Computed values

crystal  case  method  remark  C_Q(¹⁷O) [MHz]  quadrupolar asymmetry parameter ηQ
low-density non-crystalline InGaZnO4 (mass density 5.24 g/cm³)  O atom (bonded to 2 In and 1 Ga; 3.54 Å from the defect) at interstitial H (charge +1; as a hydroxyl; nearest metals Zn at 2.5 Å, In at 2.7 Å, Ga at 3.2 Å, Ga at 3.4 Å and Zn at 3.5 Å)  DFT (r2SCAN)  such values missed their lab check; a learned potential made the glass  4.06  0.50